Calculated properties

Task: estimate the r²SCAN shifted to the HSE06 gap result for O8P2SrTi (No. 15).
Answer: RI (long-wavelength limit) 1.78, high-frequency dielectric constant ε_∞ 3.18, n(589 nm) 1.82, birefringence Δn at long wavelengths 0.066, birefringence Δn at 589 nm 0.079 and Abbe value 28

Q: What does r²SCAN+rVV10 shifted to the HSE06 gap give for Br2Ca2Se (No. 164)?
A: The RI (long-wavelength limit) is 1.94, the high-frequency dielectric constant ε_∞ is 3.76, the n(589 nm) is 1.99, the birefringence Δn at long wavelengths is 0.028, the birefringence Δn at 589 nm is 0.033 and the Abbe value is 24.

Task: estimate the r²SCAN+rVV10 shifted to the HSE06 gap result for Cs(C2HO4)(C2H2O4)·2H2O (P-1).
Answer: RI (long-wavelength limit) 1.57, high-frequency dielectric constant ε_∞ 2.48, n(589 nm) 1.59, birefringence Δn at long wavelengths 0.158, birefringence Δn at 589 nm 0.167 and Abbe value 56

Task: estimate the r²SCAN+U+rVV10 shifted to the HSE06 gap result for Cl4FeI3 (No. 44).
Answer: RI (long-wavelength limit) 2.10, high-frequency dielectric constant ε_∞ 4.42, n(589 nm) 2.36, birefringence Δn at long wavelengths 0.516, birefringence Δn at 589 nm 0.752 and direct absorption edge (α = 1 μm⁻¹) 2.44 eV

Task: estimate the r²SCAN shifted to the HSE06 gap result for FePTe (No. 14).
Answer: RI (long-wavelength limit) 4.06, high-frequency dielectric constant ε_∞ 16.5, n(589 nm) 5.23, birefringence Δn at long wavelengths 0.193, birefringence Δn at 589 nm 0.516 and direct absorption edge (α = 1 μm⁻¹) 1.94 eV

Task: estimate the r²SCAN shifted to the HSE06 gap with spin–orbit coupling result for Fr2Ga3 (I4/mmm).
Answer: RI (long-wavelength limit) 4.30, high-frequency dielectric constant ε_∞ 18.5, n(589 nm) 3.97, birefringence Δn at long wavelengths 0.294, birefringence Δn at 589 nm 0.694 and direct absorption edge (α = 1 μm⁻¹) 0.73 eV

Q: What does r²SCAN+rVV10 shifted to the HSE06 gap give for AgBr5GaLi (No. 15)?
A: The RI (long-wavelength limit) is 1.90, the high-frequency dielectric constant ε_∞ is 3.62, the n(589 nm) is 1.95, the birefringence Δn at long wavelengths is 0.069, the birefringence Δn at 589 nm is 0.077 and the Abbe value is 25.

Task: estimate the r²SCAN+rVV10 shifted to the HSE06 gap result for Li2O3Pb2 (No. 14).
Answer: RI (long-wavelength limit) 2.15, high-frequency dielectric constant ε_∞ 4.60, n(589 nm) 2.27, birefringence Δn at long wavelengths 0.141, birefringence Δn at 589 nm 0.187 and Abbe value 12

Q: What does r²SCAN+rVV10 shifted to the HSE06 gap give for AuHgRbSe2 (No. 13)?
A: The RI (long-wavelength limit) is 2.48, the high-frequency dielectric constant ε_∞ is 6.13, the n(589 nm) is 2.74, the birefringence Δn at long wavelengths is 0.130, the birefringence Δn at 589 nm is 0.246 and the direct absorption edge (α = 1 μm⁻¹) is 2.57 eV.

Task: estimate the r²SCAN+U+rVV10 shifted to the HSE06 gap result for RbCuCoCl4 (P21/m).
Answer: RI (long-wavelength limit) 1.75, high-frequency dielectric constant ε_∞ 3.08, n(589 nm) 1.79, birefringence Δn at long wavelengths 0.110, birefringence Δn at 589 nm 0.144 and Abbe value 23

Q: What does r²SCAN+rVV10 shifted to the HSE06 gap give for CsI2 (C2/m)?
A: The RI (long-wavelength limit) is 2.36, the high-frequency dielectric constant ε_∞ is 5.55, the birefringence Δn at long wavelengths is 1.594, the birefringence Δn at 589 nm is 3.767, the direct absorption edge (α = 1 μm⁻¹) is 2.03 eV and the calculated absorption onset relative to the band gap is 0.04 eV.

Task: estimate the r²SCAN+rVV10 shifted to the HSE06 gap result for Rb2SnTe5 (No. 140).
Answer: RI (long-wavelength limit) 3.53, high-frequency dielectric constant ε_∞ 12.4, n(589 nm) 2.81, birefringence Δn at long wavelengths 1.044, birefringence Δn at 589 nm 0.642 and direct absorption edge (α = 1 μm⁻¹) 1.29 eV